First-principles data

Formula & Case & Method & Remark & Result \\
\hline
(0001)-oriented 4H-SiC in which every outermost silicon atom carries one hydrogen atom & etch step (*C)3Si• + HF(g) → (*C)3SiF + H(g) (the dangling bond taking F from HF), 0.98 nm² supercell & RPBE//r²SCAN+rVV10 & r2SCAN+rVV10 missed its lab check on barriers; a lower path may exist; on the hexagonally stacked one of this polytype's two terraces; semilocal DFT tends to lower or remove radicals' barriers & E$_{a}$ (from the adsorbed state) 1.14 eV; relative TS energy (separated reactants = 0) 1.07 eV; ΔE‡_rev (adsorbed products → TS) 1.01 eV \\
α-cristobalite SiO$_{2}$(101) at a hydroxyl coverage of 4.9 nm⁻² (one OH per silanol Si) & reaction O-Zr(NEtMe)3* + H → O-Zr(NEtMe)2(NMeCHMe)* + H2 (hydrogen abstraction by a radical; following O-H* + Zr(NEtMe)4 → O-Zr(NEtMe)3* + HNEtMe; the grafted Zr is bonded to one O and one OH of the surface), 1.63 nm² surface cell & r²SCAN+rVV10 & not checked against measurements; the saddle may be that of another motion & activation energy E$_{a}$ measured from the adsorbed state 0.02 eV; relative energy of the TS (separated reactants = 0) -0.08 eV; ΔE‡_rev (adsorbed products → TS) 0.77 eV; effective barrier with desorption included (largest climb from any state to a later one along the reaction path) 0.03 eV \\